Computed values

Formula	Space group	Functional	Volume [Å³ per atom]
Cs2KAl3Bi3H3	#146	WC	28